Simulation summary

(101) surface of α-cristobalite SiO<sub>2</sub> with 4.9 fluorine atoms per square nanometer, etch step (*O)SiF3 + CF3(g) → *O• + SiF3(CF3)(g) (CF3• breaking the last Si-O back bond, from the Si side; once the site has reacted with 2 HF), 1.63 nm² surface cell
functional: HSE06-D3(BJ)//r²SCAN+rVV10
theoretical gap of the thin slab with its surface states (before the step): 8.10 eV
highest occupied level of the slab (before the step, relative to vacuum): -10.12 eV
lowest unoccupied level of the slab (before the step, relative to vacuum): -2.02 eV
theoretical gap of the thin slab with its surface states (at the transition state): 1.40 eV
theoretical gap of the thin slab with its surface states (after the step, with any gaseous product gone): 3.16 eV
highest occupied level of the slab (after the step, with any gaseous product gone, relative to vacuum): -9.98 eV

Si(100)-(2×1):Cl with one Cl per dimer atom, etch step (*Si)2(*SiCl)SiCl + Cl(g) → Si-Cl-Si, with the radical bridging the two atoms whose bond has parted (Cl• breaking the Si-Si dimer bond; doped with As; As in place of a subsurface Si, two bonds from the site), 1.18 nm² surface cell
functional: HSE06-D3(BJ)//r²SCAN+rVV10
remark: a state is metallic, and so sensitive to the k-mesh; its electronic state is in doubt; its k-points omit Γ, so the gap may be too wide
theoretical gap of the thin slab with its surface states (before the step): 0.00 eV